DFT results

| Crystal | Space group | Functional | Remark | Result |
|---|---|---|---|---|
| Zr3Si4C7 | R3m, no. 160 | PBEsol | doubtful | CBM effective mass 0.52 m_0 |
| KNa2PS4 | I-42m, no. 121 | PBEsol | without LO-TO splitting | highest-frequency Γ mode without LO–TO splitting 531 1/cm |